First-principles data

1. interstitial C near the a-Al₂O₃/a-InGaZn₄O₇ interface, amorphous Al₂O₃ side of interface 2, depth 2.0 Å, bound to 1 Al and 2 O in the +2 charge state, 2 Al and 1 O in the 0 state: r2SCAN (remark: one site in one model; shallow levels aren't counted; includes a wider rearrangement of the stack) stable charge state q for any EF in the a-InGaZn₄O₇ gap 2 e
2. interstitial Zn near the interface of amorphous HfO2 on amorphous InGaZn4O7, 1.0 Å into the amorphous InGaZn4O7 from interface 2, bonded to 4 O at charge +2: HSE06 (remark: one site in one model; shallow levels aren't counted; includes a wider rearrangement of the stack; the defect moves or rebonds away from this site) stable charge state q for any EF in the a-InGaZn₄O₇ gap 2 e